DFT results

According to r2SCAN ΔSCF on r2SCAN+rVV10 geometries, an N atom (in C6H16HfN2; bonded to 2 C and Hf; one of 2 alike) of the adsorbed product of the step O-H* + O-Hf(NEtMe)3* → (O)2Hf(NEtMe)2* + HNEtMe (earlier: Hf(NEtMe)4 binds at O-H and loses NEtMe as HNEtMe) on amorphous HfO2 with 6.7 OH per nm² (coverage 0.84 per nm²) (remark: not checked against measurements; one small patch, and a learned potential made the glass; the product may have lower forms) has a XPS chemical shift of N 1s referenced to N bonded to 2 C and one Hf in TEMAHf vapor of -0.94 eV, a N 1s BE shift due to initial-state effects, relative to N coordinated by 2 C and Hf in gas-phase TEMAH of -0.20 eV and a final-state contribution to the N 1s core-level shift relative to N bonded to 2 C and Hf in gas-phase Hf(NEtMe)4 of -0.74 eV.